Computed values

With r2SCAN, we obtain for Sr2AgIn3 [Cm] a ratio of absorption cross-section to particle volume for a small sphere suspended in water at wavelengths of 400 to 700 nm of 18 μm²/μm³ and a ratio of absorption cross-section to particle volume for a small sphere suspended in water at wavelengths of 700 to 1350 nm of 5.2 μm²/μm³.
With r2SCAN, we obtain for LaMn3Ge2 [P63/mmc] a mean imaginary dielectric constant ε₂ due to interband transitions at wavelengths of 800 to 2500 nm of 23.